Zn₄S₃Te in Amm2, #38; HISS; calculated band gap 2.1 eV
InAl₂P₂Bi in I-4m2, #119, at the lattice parameters of InAl₂P₂Sb; hybrid DFT (HSE06); calculated band gap 1.2 eV
Ba₄Sr₂Te₅S in Cm, #8; hybrid DFT (HSE06); calculated band gap 2.3 eV
BaSr2AlO in P4/mmm; optB86b-vdW; calculated band gap 0.0 eV
RbCsMgBrCl₃ in I4mm, #107; WC; calculated band gap 4.6 eV
Mg4Se3Te in Cm, -1% uniaxial strain along [010]; hybrid DFT (HSE06); calculated band gap 2.9 eV
K2O in Pnma; DD-r2SCANH+SOC; calculated band gap 5.4 eV
In₃Al₃Sb₂As₄ in P3m1, #156, external pressure of 3 GPa; DFT-PBEsol; calculated band gap 0.3 eV
Ti₂NbTa₃N₆ in R3, #146; hybrid DFT (HSE06); calculated band gap 0.0 eV
CaMg2Al6C6 in P-31m; hybrid DFT (HSE06); calculated band gap 2.4 eV
In₂ZrF₆ in C2/m, #12, uniaxial [100] strain of +2%, laterally clamped; HISS; calculated band gap 3.7 eV
CaAl2Te4 in Cccm; GW (G₀W₀@r2SCAN); calculated band gap 2.5 eV
AlBAs₂ in R3m, #160, external pressure of 10 GPa; DFT (r2SCAN); calculated band gap 0.6 eV
MgAu₂Al in P6₃/mmc, #194; DFT (r2SCAN); calculated band gap 0.0 eV
WNi3 in I4/mmm, at 5 GPa; WC; calculated band gap 0.0 eV
KAuS₃ in C2/c, #15; DFT-PBEsol; calculated band gap 1.6 eV